Ru (0001), bare, bis(ethylcyclopentadienyl)ruthenium adsorbed on a full inhibitor layer of diethyl disulfide (bound by Et2S2 → 2 C2H5S*; 2.5 per nm²), surface cell area 1.57 nm² / r2SCAN+rVV10 / min. d(H···H) between adsorbate and inhibitor: 2.28 Å / Δz of the precursor's Ru from the undisturbed layer's top heavy atom, positive above it: 3.3 Å / Bader charge of the adsorbate: 0.01 e
(Zn, Sn)-codoped w-AlN with Zn on 4.17% and Sn on 4.17% of cation sites, no applied stress, one SQS realization with cell contents Al₄₄Zn₂Sn₂N₄₈ / HSE06 / stiffened longitudinal acoustic velocity along c: 10.46 km/s
4H-SiC, Ca on the Si site, 4H, Si(k) site, q = -2, defect concentration 1×10²⁰ cm⁻³, free-carrier scattering neglected / r2SCAN + T-matrix and Boltzmann transport (remark: this method missed its lab check on dopants that give free carriers; the defect's scattering is probably a little low) / mean phonon relaxation rate due to defect scattering at 2 THz: 0.56 ns⁻¹ / mean phonon relaxation rate due to defect scattering at 3 THz: 4.3 ns⁻¹ / mean phonon relaxation rate due to defect scattering at 4 THz: 42 ns⁻¹ / mean phonon relaxation rate due to defect scattering at 6 THz: 190 ns⁻¹ / mean phonon relaxation rate due to defect scattering at 8 THz: 100 ns⁻¹ / mean phonon relaxation rate due to defect scattering at 12 THz: 83 ns⁻¹
w-InN, C in an interstitial position / DD-RSH-CAM + a hydrogenic model with r2SCAN's band mass (remark: an unsure finite-size correction; a lower state may be missing; this method missed its lab check) / trap level E_t − E_v (1+/0): 0.68 eV / trap depth E_c − E_t (1+/0): 0.00 eV
beta-Si₃N₄ [P6₃/m, No. 176], pair made of O on the N site and P on the Si site, defect charge +1, S = 1/2, N position (3 × Si, d_avg = 1.73 Å), ~Cs point symmetry / PBEsol on HSE06 geometries (remark: this charge is never the stable one) / sum of N atomic spin populations: 0.46 electrons / sum of O atomic spin populations: 0.00 electrons / sum of P atomic spin populations: 0.49 electrons / sum of Si atomic spin populations: 0.04 electrons
cubic diamond (C), Bi substitutional, Δμ_i = 0 for all elements, relative to the elemental phases / r2SCAN with HSE06 band edges (remark: not converged with the cell's size; not checked against measurements) / formation energy with the Fermi level at midgap: 18.91 eV / ground-state defect charge for E_F − E_V = E_g/2: 1 e
diamond cubic Si [Fd-3m], Tc on Si's site, in its lowest form at each charge / HSE06 / lowest principal value of the force dipole tensor at defect charge q = 0 (positive when it dilates the crystal): 0.2 eV / P_2 (q = 0), elastic dipole tensor eigenvalue with P_1 ≤ P_2 ≤ P_3 (positive for expansion): 0.2 eV / elastic dipole tensor, max. principal value (q = 0, > 0 for expansion): 1.5 eV
α-Al2O3 [R-3c], Ir on Al's site, neutral, 1e20 defects/cm³ / PBEsol (partly with r2SCAN force constants) + T-matrix and Boltzmann transport (remark: the same calculation in r2SCAN missed its lab check) / average defect scattering rate of 2 THz phonons from the force-constant difference alone: 0.40 ns⁻¹ / average defect scattering rate of 3 THz phonons from the force-constant difference alone: 2.1 ns⁻¹ / average defect scattering rate of 4 THz phonons from the force-constant difference alone: 6.9 ns⁻¹ / average defect scattering rate of 6 THz phonons from the force-constant difference alone: 34 ns⁻¹ / average defect scattering rate of 8 THz phonons from the force-constant difference alone: 47 ns⁻¹ / average defect scattering rate of 12 THz phonons from the force-constant difference alone: 93 ns⁻¹
Si dangling bond (backed by three O) near the interface of SiO2 on Si(001) under 1.5% biaxial compression, 3.3 Å from interface 2 on the amorphous SiO₂ side / TASK (remark: one site in one model; shallow levels aren't counted) / q for all E_F within the Si band gap: 0.00 e
hexagonal wurtzite Al₀.₆₇Sc₀.₃₃N with 8.33% anion-site P doping, no applied stress, one SQS realization with cell contents Al₃₂Sc₁₆P₄N₄₄ / LDA / static k value perpendicular to the c-axis at fixed strain: 10.99 / low-frequency dielectric constant for E ∥ c, clamped cell: 14.81
a-In–Ga–Zn–O with cation ratio In:Ga:Zn = 5:1:3, O atom (bonded to 3 In and 1 Zn; 3.19 Å from the defect) at an O vacancy (charge 0; the missing O was bonded to 3 In and 1 Ga; nearest metals In at 2.0 Å, In at 2.1 Å, In at 2.3 Å, Ga at 2.6 Å and In at 3.5 Å) / HSE06 on r2SCAN geometries (remark: such values missed their lab check; a learned potential made the glass; it may ionize in a larger cell) / ¹⁷O C_Q: 1.87 MHz
alpha-quartz SiO₂, pair made of Al on the Si site and Ga on the Si site, charge -1, C1 symmetry, atom: the defect's Al, with 4 O as neighbours / r2SCAN / highest single-atom vibrational wavenumber with all other atoms frozen: 618 cm⁻¹ / single-atom vibrational frequency along the axis of intermediate stiffness with all other atoms frozen: 568 cm⁻¹ / single-atom vibrational frequency in the softest direction with all other atoms frozen: 429 cm⁻¹